Computed values

## Ti4GeSe10 (space group P-3m1)
HSE06+D3(BJ) results
remark: doubtful: it includes the strain energy of another functional's geometry
formation enthalpy: -1.05 eV atom⁻¹

## Cr4FeIr4 (space group Imm2)
mBEEF results
remark: doubtful: it includes the strain energy of another functional's geometry
formation enthalpy: 0.13 eV atom⁻¹

## TiNb2Ru4Al (space group R-3m)
MS-PBEl results
formation enthalpy: -0.64 eV atom⁻¹

## IrNi3Cu4 (space group Cmm2)
r2SCAN results
formation enthalpy: 0.07 eV atom⁻¹

## Cr6FePt5 (space group Immm)
PET-OMat-S (machine-learned potential) results
formation enthalpy: -0.13 eV atom⁻¹

## Au2CdSiS2Se2 (space group Fmm2)
BLYP+D3 results
formation enthalpy: -0.38 eV atom⁻¹

## Au8In2Sb (space group C2/m)
PET-MAD-S 1.6 (machine-learned potential) results
formation enthalpy: -0.04 eV atom⁻¹

## MnFe3Si4 (space group R3)
TM results
remark: doubtful: it includes the strain energy of another functional's geometry
formation enthalpy: -0.63 eV atom⁻¹